{"formula": "cubic Gd₃MgO", "sg": "Pm3̄m", "xc": "HSE06", "remark": "not the ground state", "frequency of the lowest Γ-point optical mode (negative values denote imaginary frequencies) [1/cm]": 89.54}
{"formula": "orthorhombic PbSi₉", "sg": "Imm2", "xc": "PBEsol", "frequency of the lowest Γ-point optical mode (negative values denote imaginary frequencies) [1/cm]": 51.35, "Tr(κL)/3 at 300 K [W/(m·K)]": 24.58, "isotopically pure lattice thermal conductivity κ_pure at 300 K, averaged over x, y and z [W/(m·K)]": 25.20}